r2SCAN+rVV10 gives an F atom (in F5W; bonded to W) of the adsorbed product of the step WF6 → WF5* + F* on bare (110)-oriented molybdenum surface (surface concentration Γ = 0.89 nm⁻²) (remark: the product may have lower forms) an internuclear distance of the fluorine-tungsten bond of 1.91 Å and a z − z(top heavy atom of the adsorbate-free surface) of 4.0 Å.
r2SCAN+rVV10 predicts that an F atom (in F5W; bonded to W; accepting an H bond from O; one of 4 alike) of the adsorbed product of the step O-H* + WF6 → O-WF5* + HF on a-InGaZnO4 functionalized with OH at 6.9 groups/nm² (surface concentration Γ = 0.86 nm⁻²) (remark: one small patch, and a learned potential made the glass; the surface is metastable, as it has a lower form; the product may have lower forms) has an internuclear distance of the fluorine-tungsten bond of 1.91 Å, a H-bond distance as acceptor, measured to the H on the donor O of 1.98 Å and a z − z(top heavy atom of the adsorbate-free surface) of 0.5 Å.
r2SCAN+rVV10 gives an F atom (in F5W; bonded to W; one of 4 alike) of the adsorbed product of the step O-H* + WF6 → O-WF5* + HF on hydroxylated (0001) slab of wurtzite ZnO (bridging OH: 5.6 nm⁻²) (surface concentration Γ = 0.92 nm⁻²) (remark: the slab has an unscreened polarization field; the product may have lower forms) an internuclear distance of the fluorine-tungsten bond of 1.89 Å and a z − z(top heavy atom of the adsorbate-free surface) of 2.7 Å.
r2SCAN+rVV10 predicts that an F atom (bonded to W; one of 4 alike) of intact adsorbed WF6 on O(2×2)/Ru(0001) surface with hcp-site O at 1/4 ML coverage (surface concentration Γ = 0.99 nm⁻²) (remark: partly dissociated, with a bond stretched by over 18%; a bond of the surface opens) has an internuclear distance of the fluorine-tungsten bond of 1.87 Å and a z − z(top heavy atom of the adsorbate-free surface) of 2.7 Å.
r2SCAN+rVV10 predicts that an F atom (in F4W; bonded to W; one of 3 alike) of reacted WF6 (split into F4W (on Al and O) and 2 × F (on Al)) on bare α-Al2O3(0001) (coverage 0.73 per nm²) (remark: other products may be lower) has an internuclear distance of the fluorine-tungsten bond of 1.83 Å and a z − z(top heavy atom of the adsorbate-free surface) of 2.2 Å.
r2SCAN+rVV10 gives an F atom (bonded to W; one of 4 alike) of intact adsorbed WF6 on Ir(111), with a quarter layer of O in fcc hollows (2×2) (coverage 0.98 per nm²) (remark: partly dissociated, with a bond stretched by over 18%; a bond of the surface opens) an internuclear distance of the fluorine-tungsten bond of 1.86 Å and a z − z(top heavy atom of the adsorbate-free surface) of 2.7 Å.
r2SCAN+rVV10 gives an F atom (in F4H2NW; bonded to W; accepting an H bond from N; one of 3 alike) of the adsorbed product of the step N-WF5* + NH3 → N-WF4(NH2)* + HF (earlier: WF6 binds at N-H and loses F as HF) on β-Si3N4 (0001) facet functionalized with NH2 at 6.0/nm² and NH at 6.0/nm² (surface concentration Γ = 0.67 nm⁻²) (remark: the product may have lower forms) an internuclear distance of the fluorine-tungsten bond of 1.91 Å, a H-bond distance as acceptor, measured to the H on the donor N of 2.17 Å and a z − z(top heavy atom of the adsorbate-free surface) of 1.6 Å.
r2SCAN+rVV10 predicts that an F atom (in F4W; bonded to W, and to Ru of the surface) of reacted WF6 (split into F4W (on Al and Ru) and 2 × F (on Al and Ru)) on clean RuAl(110) (surface concentration Γ = 1.00 nm⁻²) (remark: other products may be lower) has an internuclear distance of the fluorine-tungsten bond of 1.93 Å, a F–Ru(surf) bond length of 2.32 Å and a z − z(top heavy atom of the adsorbate-free surface) of 2.3 Å.